DFT results

Q: What does r2SCAN-D4//ωB97X-D3(BJ) give for the gas-phase ion-pair formation e⁻ + AuCl → Au⁺ + Cl⁻ + e⁻ (remark: not checked against measurements)?
A: The thermochemical threshold energy at 0 K is 9.08 eV.

Q: What does transition-state theory on r2SCAN+rVV10 give for the reaction Ru(chd)(CO)3 → Ru(chd)(CO)2* + CO (Ru(chd)(CO)3 = tricarbonyl(1,3-cyclohexadiene)ruthenium) on TiN(111) capped by 1 ML O in the next-layer N positions, with one in three O bearing H (0.93 nm² cell, gas at 10 Pa) (remark: this method missed its lab check on sticking probabilities)?
A: The log10 of the net rate per site in s⁻¹, ignoring competing reactions (150 °C) is -10.3, the log10 of the net rate per site in s⁻¹, ignoring competing reactions (250 °C) is -8.3, the log10 of the net rate per site in s⁻¹, ignoring competing reactions (350 °C) is -6.9 and the log10 of the net rate per site in s⁻¹, ignoring competing reactions (450 °C) is -5.8.

Task: estimate the LC-ωPBE-D3(BJ)/SMD//B3LYP-D4 result for the splitting of the silicon model compound Si(SiH3)2(OH)-SiH3 at the Si-Si bond by HF in water (4 further explicit waters, etchant at 1 mol/L, associative path) (remark: this method missed its lab check; the change with temperature is unreliable).
Answer: log10 of the Eyring rate per bond in s⁻¹ (80 °C, 1 mol/L of etchant) -5.0

Q: What does r2SCAN give for a complex of the F interstitial and the F interstitial (F_i–F_i) in 4H-SiC (4H polytype, charge 0) (remark: such values missed their lab check)?
A: The initial-state C 1s binding-energy shift from the perfect crystal (one atom 1.7 Å from the defect's centre) is 1.59 eV, the initial-state C 1s binding-energy shift from the perfect crystal (one atom 2.4 Å from the defect's centre, the lower in value of 2 sorts there) is -0.23 eV, the initial-state C 1s binding-energy shift from the perfect crystal (one atom 2.4 Å from the defect's centre, the higher in value of 2 sorts there) is -0.05 eV, the initial-state C 1s binding-energy shift from the perfect crystal (one atom 2.8 Å from the defect's centre) is -0.22 eV, the initial-state C 1s binding-energy shift from the perfect crystal (one atom 3.0 Å from the defect's centre, the lower in value of 2 sorts there) is -0.31 eV and the initial-state C 1s binding-energy shift from the perfect crystal (one atom 3.0 Å from the defect's centre, the higher in value of 2 sorts there) is -0.13 eV.

Task: estimate the LDA on r2SCAN+rVV10 geometries result for a free-standing (110) film of 2 cation layers cut from tetragonal (P42/nmc) ZrO2 (indexed on a 3.6 × 3.6 × 5.2 Å cell, in-plane lattice relaxed, with areas as cut, bare, held to its symmetry) (remark: not checked against measurements; the film left that phase as it relaxed, and what it became depends on the search).
Answer: excess energy per surface area (mean of both faces, relative to the crystal) 2.144 J/m², energy relative to the bulk monoclinic (P21/c) phase 1825.1 meV per cation and magnitude of the difference between its faces' vacuum levels 0.00 eV

Q: What does r2SCAN+rVV10 give for an unsupported 6-cation-layer HfO2 (110) slab cleaved from the tetragonal P42/nmc phase (indexed on a 3.6 × 3.6 × 5.2 Å cell, with 2 × (O replaced by NH) on each face per 26 Å² cell) (remark: not checked against measurements; it may have no barrier to the lower form; the bare film was held to its symmetry; only metastable)?
A: The energy change from the bare film (per O replaced by NH, taking up NH3 and giving off H2O, negative if favorable) is 0.975 eV.

Q: What does r2SCAN+rVV10 give for I2 adsorbed on hydroxylated α-Al2O3(0001), with 15.3 bridging OH per nm² (coverage 0.73 per nm², intact) (remark: not checked against measurements)?
A: The adsorption energy (negative if bound) is -0.81 eV.

Q: What does RPA+rSE@PBEsol//r2SCAN+rVV10 give for SiH4 adsorbed on Si(100)-(2×1), with one H on each dimer atom (coverage 0.85 per nm², intact) (remark: not checked against measurements)?
A: The adsorption energy (negative if bound) is -0.21 eV.

Q: What does HSE06-D3(BJ)//r2SCAN+rVV10 give for the etch step (*N)2(*NH)SiF + HF(g) + H2O(g) → (*N)2SiF2···*NH2 + H2O(g) (HF adding across the Si-N back bond (to *NH), with H2O as the proton's relay) on β-Si3N4(0001) with 6.0 OH and 6.0 NH per nm² (1.50 nm² cell) (remark: r2SCAN+rVV10 missed its lab check on barriers; a higher saddle may lie on the way; a lower path may exist; the surface is metastable, as it has a lower form)?
A: The activation barrier (from the adsorbed state) is 1.82 eV, the transition-state energy (relative to the separated reactants) is 0.71 eV and the reverse barrier (from the adsorbed products) is 0.78 eV.

Task: estimate the HSE06 on r2SCAN geometries result for a Zn atom (neighbours O at 1.93, 1.97 and 1.99 Å; H at 1.80 Å; nearest metal Zn at 2.98 Å; 1.8 Å from the defect) at an O vacancy holding two H (charge +1; as two H on metals; the missing O was bonded to 2 Ga and 1 Zn; nearest metals Ga at 2.0 Å, Zn at 2.0 Å, Ga at 2.4 Å, Zn at 3.1 Å and Ga at 3.2 Å) in amorphous Ga-Zn oxide (Ga:Zn = 1:1) (remark: a learned potential made the glass; the structure isn't a minimum in HSE06; the isotropic part lacks core polarization; this form is never the stable one in HSE06).
Answer: isotropic ⁶⁷Zn hyperfine coupling 121 MHz, principal ⁶⁷Zn hyperfine value (smallest in size) 112 MHz, principal ⁶⁷Zn hyperfine value (middle in size) 115 MHz and principal ⁶⁷Zn hyperfine value (largest in size) 137 MHz

Q: What does r2SCAN-D4//ωB97X-D3(BJ) give for gaseous ScI (name: scandium monoiodide) (remark: not checked against measurements; a ground state's spin is unsure; an electronic state is unsure)?
A: The adiabatic ionization energy is 6.45 eV.

Q: What does harmonic transition-state theory on RPBE//rev-vdW-DF2 give for Ta(N(CH3)2)(NH3)* dissociation to Ta(NH3)* + N(CH3)2* on ε-TaN(10-11) (N-terminated)?
A: The log10 of the forward rate constant in s⁻¹ (200 °C) is 3.0, the log10 of the forward rate constant in s⁻¹ (300 °C) is 4.7, the log10 of the forward rate constant in s⁻¹ (400 °C) is 5.9 and the log10 of the backward rate constant in s⁻¹ (300 °C, per site at unit coverages) is 6.1.

Q: What does transition-state theory on r2SCAN+rVV10 (no better than guessing on published processes) give for the initial uptake of tricarbonyl(cycloheptatriene)molybdenum after the inhibitor bis(dimethylamino)dimethylsilane (100 Pa; a full layer wherever it stays) on clean Mo(110) surface versus an a-SiO2 surface with 4.1 OH groups per nm² (precursor at 10 Pa) (remark: this method missed its lab check on sticking probabilities; first steps on ideal surfaces, not a film's selectivity; one patch of a glass that a learned potential made; the slab has a lower form; this approach missed its lab check on selectivity; uptake on Mo(110) is rough; uptake on SiO2 is rough)?
A: The log10 of the uptake rate on Mo(110) over that on SiO2 (150 °C) is 3.4, the log10 of the uptake rate on Mo(110) over that on SiO2 (250 °C) is 2.4 and the log10 of the uptake rate on Mo(110) over that on SiO2 (350 °C) is 1.7.

Q: What does HISS give for an O vacancy with added 2 H near the interface of amorphous Al2O3 on amorphous InGaZnO4 (0.6 Å into the amorphous Al2O3 from interface 1) (remark: one site in one model; the passivant doesn't stay bonded at the defect; the same calculation in HSE06 missed its lab check)?
A: The transition level above valence band of amorphous InGaZnO4 (+4/+2) is 3.28 eV.

Q: What does PBEsol give for cubic Rh (space group Fm-3m) (in uniaxial strain normal to (100), lateral lattice held)?
A: The true tensile stress (at 1.2% tensile strain) is 5.47 GPa, the true tensile stress (at 3% tensile strain) is 12.9 GPa, the true tensile stress (at 6% tensile strain) is 23.2 GPa and the true tensile stress (at 9% tensile strain) is 31.3 GPa.

Task: estimate the r2SCAN+rVV10 result for h-BN-like AlN with 16.7% Sc substitution on the cation sublattice, layers constrained to be planar (clamped to the wurtzite phase's (0001) plane at -2% biaxial strain, one quasi-random Al40Sc8N48 cell).
Answer: mean Bader charge of Al 2.52 e, mean Bader charge of Sc 1.84 e and mean Bader charge of N -2.41 e

Q: What does transition-state theory on r2SCAN+rVV10 give for the reaction [C4H9S]* + HfCp(NMe2)3 → NMe2* + [C4H9S]Hf(C5H5)(NMe2)2* (HfCp(NMe2)3 = (cyclopentadienyl)tris(dimethylamido)hafnium) at a full inhibitor layer of diethyl sulfide (bound by Et2S → C4H9S* + ½ H2; 2.7 per nm²) on bare Cu(111) (1.48 nm² cell, gas at 10 Pa) (remark: not checked against measurements; an unconfirmed saddle; the product can fall back, so it assumes a further step that takes 1 s; with estimated vibrations)?
A: The log10 of the net rate per site in s⁻¹, ignoring competing reactions (150 °C) is -26.3, the log10 of the net rate per site in s⁻¹, ignoring competing reactions (250 °C) is -24.3 and the log10 of the net rate per site in s⁻¹, ignoring competing reactions (350 °C) is -22.8.

Q: What does r2SCAN give for an O vacancy–F complex near the amorphous Al2O3/bixbyite In2O3(001) interface (7.3 Å into the bixbyite In2O3 from interface 1) (remark: one site in one model; shallow levels aren't counted)?
A: The stable charge across the gap of bixbyite In2O3 is 1 e.

Q: What does harmonic transition-state theory on RPBE//rev-vdW-DF2 give for the reaction N(CH3)2* + N2H4* → HN(CH3)2* + NH2NH* on Hf/N-terminated HfN(100) (remark: the program warned about an electronic state; a lower minimum lies just before the saddle)?
A: The log10 of the forward rate constant in s⁻¹ (200 °C, per site at unit coverages) is 13.0, the log10 of the forward rate constant in s⁻¹ (300 °C, per site at unit coverages) is 13.1 and the log10 of the forward rate constant in s⁻¹ (400 °C, per site at unit coverages) is 13.0.

Task: estimate the r2SCAN-D4//PBE0-D3(BJ) result for gaseous RuF5.
Answer: energy of the broken-symmetry doublet relative to the quartet 60.0 kJ/mol

Q: What does r2SCAN give for the 20 non-hydroxyl O atoms (those within 4 Å of the defect) at an O vacancy holding two H (charge +2; as one H on metal and a hydroxyl; the missing O was bonded to 1 In, 1 Ga and 2 Zn; nearest metals Ga at 1.8 Å, In at 2.1 Å, Zn at 2.4 Å, Zn at 2.5 Å and In at 3.5 Å) in InGaZnO4 quenched into the amorphous state at 270 K ps⁻¹ (remark: not checked against measurements; a learned potential made the glass; without the cell's charged background, about 0.2 eV higher per unit of positive charge)?
A: The mean initial-state O 1s binding-energy shift (relative to the same atoms without the defect) is 0.20 eV.

Task: estimate the transition-state theory on r2SCAN+rVV10 result for the reaction PH3(g) → PH2* + H* (dissociative adsorption; PH2 goes to the Si atom and H to the Sb atom) at the two atoms of one dimer (bare Si and bare Sb) on 2×1-reconstructed clean Si(001) (2.36 nm² cell) (remark: this method missed its lab check on barriers).
Answer: log10 of the rate of crossing the barrier in s⁻¹ (from the gas at 1 Torr, per free site, 400 °C) 0.6, log10 of the rate of crossing the barrier in s⁻¹ (from the gas at 1 Torr, per free site, 600 °C) 1.1, log10 of the rate of crossing the barrier in s⁻¹ (from the gas at 1 Torr, per free site, 800 °C) 1.4 and log10 of the rate of crossing the barrier in s⁻¹ (from the gas at 1 Torr, per free site, 1000 °C) 1.7

Q: What does HSE06 on r2SCAN geometries give for an O atom (bonded to 3 In and 1 Ga; 2.77 Å from the defect) at an O vacancy (charge 0; the missing O was bonded to 4 In; nearest metals In at 1.7 Å, In at 2.3 Å, In at 2.6 Å, In at 2.7 Å and Ga at 3.4 Å) in amorphous InGaZnO_x (In/Ga/Zn molar ratio 10/1/1) (remark: such values missed their lab check; a learned potential made the glass; it may ionize in a larger cell)?
A: The quadrupole coupling C_Q of ¹⁷O is 2.49 MHz.

Task: estimate the LAK on r2SCAN geometries result for an O atom (bonded to 2 Ga and 1 Zn at 1.84 to 1.95 Å) in amorphous InGaZnO_x (In/Ga/Zn molar ratio 2/2/1) (defect-free, quenched sample 8) (remark: such values missed their lab check; a learned potential made the glass).
Answer: quadrupole coupling C_Q of ¹⁷O 4.74 MHz

Q: What does PBE0-D3(BJ) on r2SCAN+rVV10 geometries give for the reaction Si-N + HF → Si-F + H-N of one molecule with one Si-N bond in amorphous Si4O5N2 (at the bond with the lowest transition state found) (remark: barely checked against measurements; a learned potential made the glass; probably about 0.2 eV too low, to judge by coupled cluster on molecules; the attacked bond doesn't fully break)?
A: The activation barrier (from the molecule's lowest state beside the bond) is 0.31 eV.

Task: estimate the harmonic transition-state theory on RPBE//rev-vdW-DF2 result for the reaction Mo(Cp)* → Mo(cyclo[CCHCHCHCH])* + H* on Mo(110) (remark: the barrier may be too low, as DFT didn't follow the whole path).
Answer: log10 of the forward rate constant in s⁻¹ (200 °C) 6.9, log10 of the forward rate constant in s⁻¹ (300 °C) 8.0, log10 of the forward rate constant in s⁻¹ (400 °C) 8.9 and log10 of the backward rate constant in s⁻¹ (300 °C, per site at unit coverages) 4.7

Task: estimate the RPBE//r2SCAN+rVV10 result for initially bare Pt(110), after adsorbing 6.9 Cl per nm² (0.87 nm² cell) (remark: its electronic state is in doubt; r2SCAN+rVV10 missed its lab check on level shifts; r2SCAN+rVV10's magnetism here may be an artefact).
Answer: work function 6.02 eV and change in work function from the unmodified surface 0.90 eV

Q: What does PBEsol on rescaled r2SCAN geometries give for the bound vacancy–oxygen pair in cubic Ag (space group Fm-3m) (O next to 4 Ag, including the vacancy's formation, O taken from O2 gas) (remark: not checked against measurements)?
A: The solution energy (without zero-point energy) is 0.56 eV and the solution energy (with zero-point energy from r2SCAN) is 0.55 eV.

Q: What does B3LYP-D4/C-PCM give for the Si(OSiH3)2(OH)-OH cluster model of SiO2 at the second transition state of silicon–oxygen bond scission by HF2⁻ in aqueous medium (3 further explicit waters, etchant at 1 mol/L, associative path; at this point: 2 H transfers)?
A: The Si-O distance (bond to the leaving group) is 1.769 Å and the magnitude of the imaginary frequency is 601 cm-1.

Q: What does rev-vdW-DF2 give for solid Zr(C5H4Me)2Cl2 (molecular crystal, space group Pnma, 4 formula units per primitive cell, hypothetical packing copied from the Hf analogue) (remark: this method missed its lab check on differences between like compounds; this functional's sublimation energies depend on the pseudopotentials)?
A: The static sublimation energy (no vibrations) is 123.4 kJ/mol, the sublimation enthalpy at 298 K is 118.3 kJ/mol, the energy to separate the crystal into unrelaxed molecules is 127.6 kJ/mol and the energy change of a free molecule on relaxing from its shape in the crystal is -4.3 kJ/mol.

Q: What does r2SCAN-D4//ωB97X-D3(BJ) give for the gas-phase ion-pair formation e⁻ + GeCl3(OSiMe3) → GeCl2(OSiMe3)⁺ + Cl⁻ + e⁻ (remark: not checked against measurements)?
A: The thermochemical threshold energy at 0 K is 8.06 eV.

Task: estimate the r2SCAN result for lithium- and silicon-codoped wurtzite AlN, with 8.33% and 16.7% of cation sites occupied, respectively (stress-free, one quasi-random Al36Si8Li4N48 cell) (remark: the same calculation in r2SCAN+rVV10 missed its lab check).
Answer: optical permittivity perpendicular to c 4.21 and optical permittivity along c 4.38